Computed values

crystal  space group  theory  result
monoclinic Rb3Dy2HoO6  C2/m  r2SCAN  electron mass (along a) 0.56 m_e; electron mass (along b) 0.56 m_e; electron mass (normal to the ab plane) 0.64 m_e
FrH2  C2/m  r2SCAN+rVV10  electron mass (at 2° from [101]) 0.61 m_e; electron mass (at 14° from [10−1]) 0.66 m_e; electron mass (along b) 2.0 m_e